{"formula": "LaNi3ZnAl", "sg": "P2/m, monoclinic", "xc": "MACE-MPA-0 (machine-learned potential)", "ΔEf [eV per atom]": -0.45}
{"formula": "Ga3AlP3Sb", "sg": "R3m", "xc": "SG4", "ΔEf [eV per atom]": -0.26}